Calculated properties

[DFT-PBEsol] FeCoPd₆ in P4/mmm, biaxial ε_∥ = -1.5%, (001) plane: net magnetic moment = 0.9 μB per atom
[DFT-PBEsol] layered lithium chromium oxide, +1.6% strain along [0001], no Poisson relaxation (remark: not the ground state): mean distance to the nearest neighbour = 2.031 Å, shortest distance from Li to its first shell of neighbours = 2.146 Å, longest distance from Li to its first shell of neighbours = 2.146 Å